{"compound": "bare noncrystalline Al2O3", "system": "tricarbonyl(trimethylenemethane)ruthenium adsorbed on a full inhibitor layer of (dimethylamino)trimethylsilane (bound by SiMe3(NMe2) → SiC4H12N* + CH3*; 0.9 per nm²), in-plane cell area 1.11 nm²", "method": "r²SCAN+rVV10", "remark": "one patch of a glass that a learned potential made", "shortest distance from the molecule's H to the surface's Al [Å]": 2.85, "height of the precursor's Ru above the undisturbed layer's top heavy atom [Å]": 0.4, "net Bader charge of the adsorbed molecule [e]": -0.02}